{"formula": "dissociation of CrOBr⁻ into CrBr and O⁻ in the gas phase", "xc": "ωB97M-V//ωB97X-D3(BJ)", "remark": "not checked against measurements; unsure, as CCSD(T) disagrees", "D(0 K) [eV]": 5.15}
{"formula": "gas-phase dissociation GeCl2(SMe2)⁻ (in loosely held pieces) → GeCl(SMe2)⁻ (as loosely held pieces) + Cl", "xc": "ωB97M-V//ωB97X-D3(BJ)", "remark": "not checked against measurements", "D(0 K) [eV]": 4.30}
{"formula": "gas-phase dissociation SnF4(NH3)⁺ (in loosely held pieces) → SnF3(NH3)⁺ + F", "xc": "ωB97M-V//ωB97X-D3(BJ)", "remark": "not checked against measurements", "D(0 K) [eV]": 1.80}
{"formula": "gas-phase dissociation InMeF(dmp)⁻ (rearranged) → InMe(dmp) + F⁻", "case": "dmp: 3-dimethylaminopropyl", "xc": "ωB97M-V//ωB97X-D3(BJ)", "remark": "not checked against measurements; the ion is at best metastable; a dipole-bound anion wouldn't show in this basis", "D(0 K) [eV]": 2.00}